DFT results

[r²SCAN] Mg4Au5Bi (space group P4/mmm): ε_2^inter(0.5 eV) = 129, ε_2^inter(0.75 eV) = 95, ε_2^inter(1 eV) = 55, ε_2^inter(1.25 eV) = 38, ε_2^inter(1.5 eV) = 31, ε_2^inter(2 eV) = 16
[r²SCAN] C2 Mg1 S1 Sc4 (space group P-6m2): ε_2^inter(0.5 eV) = 19, ε_2^inter(0.75 eV) = 14, ε_2^inter(1 eV) = 8.5, ε_2^inter(1.25 eV) = 5.9, ε_2^inter(1.5 eV) = 5.6, ε_2^inter(2 eV) = 12
[r²SCAN] Bi2 Ca3 Pd4 (space group C2/m): ε_2^inter(0.5 eV) = 18, ε_2^inter(0.75 eV) = 26, ε_2^inter(1 eV) = 25, ε_2^inter(1.25 eV) = 26, ε_2^inter(1.5 eV) = 25, ε_2^inter(2 eV) = 16
[r²SCAN] Al1 Re2 (space group I4/mmm): ε_2^inter(3 eV) = 30, ε_2^inter(5 eV) = 15
[r²SCAN] Mg2Zr (space group C2/m): ε_2^inter(3 eV) = 16, ε_2^inter(5 eV) = 3.8
[r²SCAN] B1 Ni2 (space group Fm-3m): ε_2^inter(3 eV) = 13, ε_2^inter(5 eV) = 10
[r²SCAN] Ag3 Au1 Pd2 (space group Cmmm): ε_2^inter(0.5 eV) = 61, ε_2^inter(0.75 eV) = 19, ε_2^inter(1 eV) = 12, ε_2^inter(1.25 eV) = 15, ε_2^inter(1.5 eV) = 15, ε_2^inter(2 eV) = 14
[r²SCAN] Cu2 Ga1 (space group P-62m): ε_2^inter(3 eV) = 14, ε_2^inter(5 eV) = 6.8
[r2SCAN+rVV10] Cl6 Rb2 Rh1 (space group Fm-3m): ε_2^inter(3 eV) = 1.7, ε_2^inter(5 eV) = 4.7
[r²SCAN] Al5 Cu5 Sc2 (space group Pmmm): ε_2^inter(3 eV) = 17, ε_2^inter(5 eV) = 7.5
[r²SCAN] Zr4ZnGeC2 (space group P-6m2): ε_2^inter(3 eV) = 11, ε_2^inter(5 eV) = 7.8
[r²SCAN] Y2Ru2CP2 (space group C2/m): ε_2^inter(0.5 eV) = 23, ε_2^inter(0.75 eV) = 24, ε_2^inter(1 eV) = 25, ε_2^inter(1.25 eV) = 23, ε_2^inter(1.5 eV) = 22, ε_2^inter(2 eV) = 19
[r²SCAN] Ca2 In1 Ni4 Si3 (space group P-4m2): ε_2^inter(3 eV) = 7.7, ε_2^inter(5 eV) = 6.6
[r2SCAN+rVV10] Br1 C1 Y1 (space group C2/m): ε_2^inter(0.5 eV) = 7.0, ε_2^inter(0.75 eV) = 1.9, ε_2^inter(1 eV) = 1.0, ε_2^inter(1.25 eV) = 0.79, ε_2^inter(1.5 eV) = 0.60, ε_2^inter(2 eV) = 0.28
[r²SCAN] Ca1 Cu4 Zn4 (space group I4/m): ε_2^inter(0.5 eV) = 78, ε_2^inter(0.75 eV) = 53, ε_2^inter(1 eV) = 38, ε_2^inter(1.25 eV) = 25, ε_2^inter(1.5 eV) = 17, ε_2^inter(2 eV) = 8.6
[r²SCAN] Pt2 Sc1 Si2 (space group C2/m): ε_2^inter(3 eV) = 11, ε_2^inter(5 eV) = 8.3